Q: What does PET-OMAD-S (machine-learned potential) give for Cd replacing Al (CdAl) in G-phase Al₁₂Mn (1 out of 24)?
A: The substitution energy is 0.49 eV.

Task: estimate the r2SCAN meta-GGA result for Pd replacing Rh (PdRh) in Ga₄Pt₂RhBa (R-3m) (1 out of 4).
Answer: substitution energy 0.10 eV

Q: What does optPBE-vdW give for Ni replacing Pd (NiPd) (site 1 of 2) in InPd₂ (Pnma) (1 out of 16) (remark: doubtful: it includes the strain energy of another functional's geometry)?
A: The substitution energy is 0.81 eV.

Task: estimate the DFT (PBEsol) result for Co replacing Cu (CoCu) in CuPd₂Sc (P4/mmm) (1 out of 8).
Answer: substitution energy 0.08 eV

Task: estimate the PET-OMat-S (machine-learned potential) result for Br replacing Se (BrSe) (site 2 of 5) in ordered HfS₀.₆SeTe₀.₄ (P3m1) (1 out of 15) (remark: doubtful: it includes the strain energy of another functional's geometry).
Answer: substitution energy 0.01 eV

Task: estimate the optB88-vdW result for W substituting for Zr in Y3ZrO (R-3m) (1 in 7) (remark: doubtful: it includes the strain energy of another functional's geometry).
Answer: substitution energy 1.25 eV

Task: estimate the DFT (PBEsol) result for W substituting for Al in B2 RuAl (Pm-3m) (1 in 16).
Answer: substitution energy 0.27 eV

Task: estimate the DFT (PBEsol) result for Ge replacing Sb (GeSb) in Ba₂HgSbBi (Cmc2₁) (1 out of 6) (remark: doubtful).
Answer: substitution energy 1.25 eV

Q: What does HSE06 hybrid DFT give for Ga replacing C (GaC) in Sc₂C₃N₆ (R-3c) (1 out of 12)?
A: The substitution energy is 4.00 eV.

Q: What does DFT (PBEsol) give for Al replacing Ge (AlGe) (4-fold site) in Rh₄MgSr₂Ge₃ (C222) (1 out of 9)?
A: The substitution energy is 0.07 eV.

Q: What does vdW-DF-cx give for Te replacing Se (TeSe) (5-fold site) in Y₂CaSe₄ (P2/m) (1 out of 16) (remark: doubtful: it includes the strain energy of another functional's geometry)?
A: The substitution energy is 1.03 eV.

Q: What does PET-OMat-S (machine-learned potential) give for Ge replacing Al (GeAl) in ordered CuIn₀.₅Al₀.₅O₂ (Imm2) (1 out of 4)?
A: The substitution energy is 4.47 eV.

Q: What does r²SCAN+SOC give for Al replacing Sn (AlSn) in SnRh₂Y (I4/mmm) (1 out of 8)?
A: The substitution energy is -0.33 eV.

Task: estimate the rVV10 result for P substituting for Se (site 4 of 4) in Pt5SSe4Te5 (P3m1) (1 in 12).
Answer: substitution energy 0.31 eV

Task: estimate the rVV10 result for Nb replacing Hf (NbHf) (site 2 of 3) in Hf₃S₄Te₂ (P3m1) (1 out of 12).
Answer: substitution energy 2.25 eV

Q: What does DFT-LDA give for Bi substituting for Te (site 4 of 4) in Pb4SnSTe4 (Cm) (1 in 12)?
A: The substitution energy is 1.21 eV.

Q: What does r²SCAN+D3(BJ) give for Cl substituting for S (next to 2 Mo and 1 Nb) in NbMo3S3Se5 (Cm) (1 in 6)?
A: The substitution energy is -0.39 eV.

Task: estimate the optB88-vdW result for Na substituting for Nb in A15 Nb3Ge (Pm-3n) (1 in 24) (remark: doubtful: it includes the strain energy of another functional's geometry).
Answer: substitution energy 1.75 eV

Q: What does DFT (PBEsol) give for Mn replacing Ir (MnIr) in B2 AlIr (Pm-3m) (1 out of 16)?
A: The substitution energy is 0.76 eV.

Task: estimate the PET-OMat-S (machine-learned potential) result for Pb replacing In (PbIn) in InAu₂Hf₂ (P4₂/mnm) (1 out of 8).
Answer: substitution energy 0.77 eV

Q: What does PBEsol+D3 give for Si replacing N (SiN) (site 1 of 3) in AlGa₃N₃P (Pm) (1 out of 12) (remark: doubtful: it includes the strain energy of another functional's geometry)?
A: The substitution energy is 3.82 eV.

Q: What does HSE06 hybrid DFT give for Cd replacing In (CdIn) in InRuBa₂O₆ (Fm-3m) (1 out of 4) (remark: not the ground state; doubtful: it includes the strain energy of another functional's geometry)?
A: The substitution energy is 3.12 eV.

Q: What does HSE06 hybrid DFT give for S replacing P (SP) (next to 2 Al and 2 In) in Al₂In₄N₃P₃ (Cm) (1 out of 9)?
A: The substitution energy is -1.27 eV.

Task: estimate the PET-OMat-S (machine-learned potential) result for Sn replacing In (SnIn) in ordered Sc₀.₇₅In₀.₂₅N (I4/mmm) (1 out of 4).
Answer: substitution energy 0.32 eV

Q: What does rev-vdW-DF2 give for Pt replacing vanadium (Pt_V) in Cu3Au-type Ir₃V (1 out of 8) (remark: doubtful: it includes the strain energy of another functional's geometry)?
A: The substitution energy is 2.42 eV.

Task: estimate the r2SCAN meta-GGA result for Nb replacing Mo (NbMo) in CrMo₂W (P4/mmm) (1 out of 16).
Answer: substitution energy -0.22 eV

Q: What does PET-OMat-S (machine-learned potential) give for Yb substituting for Ca (site 1 of 2) in Ca2InGaN2 (P4mm) (1 in 8)?
A: The substitution energy is -1.67 eV.

Q: What does r²SCAN+rVV10 give for Cd substituting for Pb (6-fold site) in Pb3O4 (P42/mbc) (1 in 12)?
A: The substitution energy is 2.07 eV.

Q: What does HSE06+D3(BJ) give for Nb replacing Ga (NbGa) in 2H beta-gallium(II) selenide (1 out of 16) (remark: doubtful: it includes the strain energy of another functional's geometry)?
A: The substitution energy is 2.30 eV.

Q: What does DFT (PBEsol) give for Sb replacing Ge (SbGe) (site 2 of 3) in Sn₃Si₄Ge₇ (R3) (1 out of 14) (remark: doubtful: the k-mesh, or the interpolation on it, may be too coarse)?
A: The substitution energy is 0.61 eV.

Q: What does DFT (PBEsol) give for Ni replacing Fe (NiFe) in ZnFe₂MnN (P4/mmm) (1 out of 12)?
A: The substitution energy is 0.03 eV.

Q: What does DFT-LDA give for Zn substituting for Li (site 2 of 2) in Li2CaHfF8 (I-4) (1 in 4) (remark: doubtful: it includes the strain energy of another functional's geometry)?
A: The substitution energy is 5.49 eV.